Formula	System	Method	Remark	Result
unsupported 4-cation-layer (110) slab cleaved from ferroelectric o-Hf0.5Zr0.5O2 (Pca21)	P ∥ c, alternating Hf/Zr planes, unpassivated	r2SCAN+rVV10	this method missed its lab check	interlayer relaxation between cation layers 1 and 2 relative to the bulk (numbered from the surface, averaged over both faces) -22.9 %; interlayer relaxation between cation layers 2 and 3 relative to the bulk (numbered from the surface, averaged over both faces) 15.8 %
freestanding (001)-oriented tetragonal HfO2 (P42/nmc) thin film with a thickness of 6 cation layers	indexed with a = 3.6 Å, b = 3.6 Å, c = 5.2 Å, coverage of 4 H2O per 25 Å² on each surface	r2SCAN+rVV10	not checked against measurements; the film left that phase as it relaxed, and what it became depends on the search; some molecules are loosely bound and turn easily; sensitive to the arrangement of H	interlayer relaxation between cation layers 1 and 2 relative to the bulk (numbered from the surface with the higher vacuum level) 1.3 %; interlayer relaxation between cation layers 2 and 3 relative to the bulk (numbered from the surface with the higher vacuum level) 1.1 %; interlayer relaxation between cation layers 3 and 4 relative to the bulk (numbered from the surface with the higher vacuum level) 1.1 %; interlayer relaxation between cation layers 4 and 5 relative to the bulk (numbered from the surface with the higher vacuum level) 1.0 %; interlayer relaxation between cation layers 5 and 6 relative to the bulk (numbered from the surface with the higher vacuum level) 1.1 %
a free-standing (111) film of 5 cation layers cut from cubic (Fm-3m) ZrO2	bare, held to its symmetry	r2SCAN+rVV10	this method missed its lab check; keeps its phase only while its symmetry is held	interlayer relaxation between cation layers 1 and 2 relative to the bulk (numbered from the surface, averaged over both faces) -1.7 %; interlayer relaxation between cation layers 2 and 3 relative to the bulk (numbered from the surface, averaged over both faces) 0.2 %